First-principles data

compound  symmetry  system  functional  result
Br3 Cl1 K1 O1 V1  No. 1  -  DFT (PBEsol)  frequency of the lowest Γ-point optical mode (negative values denote imaginary frequencies) 53.98 cm^-1
Li1 Na1 O4 Te1  No. 82  uniaxial strain ∥ [110]: +2.4%  HSE06 hybrid DFT  frequency of the lowest Γ-point optical mode (negative values denote imaginary frequencies) 142.5 cm^-1
Cr1 F6 Rb1  No. 148  -  DFT (PBEsol)  frequency of the lowest Γ-point optical mode (negative values denote imaginary frequencies) 30.09 cm^-1
BiGaF6  R-3  +1% biaxial strain in the (11-20) plane, other dimensions held  PET-OMAD-S (machine-learned potential)  frequency of the lowest Γ-point optical mode (negative values denote imaginary frequencies) 86.92 cm^-1
BaPdCdGa  R3m  +2% uniaxial strain along [0001]  HSE06 hybrid DFT  frequency of the lowest Γ-point optical mode (negative values denote imaginary frequencies) 57.38 cm^-1
PtAu5  Cmmm  -  r2SCAN meta-GGA  frequency of the lowest Γ-point optical mode (negative values denote imaginary frequencies) 69.29 cm^-1
CsCl-type RhIn  No. 221  biaxially strained by +1.6% in the (110) plane  HSE06 hybrid DFT  frequency of the lowest Γ-point optical mode (negative values denote imaginary frequencies) 150.8 cm^-1
B19 TiAu  No. 51  biaxially strained by +1% in the (001) plane  EAM (force field)  frequency of the lowest Γ-point optical mode (negative values denote imaginary frequencies) 50.65 cm^-1
Bi2 Hf3 Nb1 P2  No. 156  -  r2SCAN meta-GGA  frequency of the lowest Γ-point optical mode (negative values denote imaginary frequencies) 70.73 cm^-1
Cs5 F2 H3  No. 12  -  DFT (PBEsol)  frequency of the lowest Γ-point optical mode (negative values denote imaginary frequencies) 35.72 cm^-1
B2 N1 P1  No. 115  -  r2SCAN meta-GGA  frequency of the lowest Γ-point optical mode (negative values denote imaginary frequencies) 427.5 cm^-1; orientation-averaged phonon thermal conductivity at 300 K 92.93 W/(m K); lattice thermal conductivity perpendicular to the c axis at 300 K 93.31 W/(m K); lattice thermal conductivity parallel to c (300 K) 92.15 W/(m K); average lattice thermal conductivity of the isotopically pure crystal at 300 K 98.60 W/(m K)
chalcopyrite AgGaSe2  I-42d  +2.4% uniaxial strain along [110], other dimensions held  r2SCAN meta-GGA  frequency of the lowest Γ-point optical mode (negative values denote imaginary frequencies) 27.34 cm^-1